Simulation summary

When cubic Cd3Nb in Pm-3m is calculated with GGA-PBEsol, the heat of formation is 0.1 eV/atom. When trigonal HfMoP2 in P-3m1 (uniaxial strain ∥ [11-20]: +3.6%) is calculated with GGA-PBE, the average lateral strain is -0.895 %.